Calculated properties

| Compound | Symmetry | Method | Mn orbital moment for magnetization along the a axis [μ_B] | m_orb(Mn) for M ∥ c [μ_B] |
|---|---|---|---|---|
| orthorhombic MnNi₃ | Cmmm | r2SCAN + spin-orbit coupling | 0.012 | 0.017 |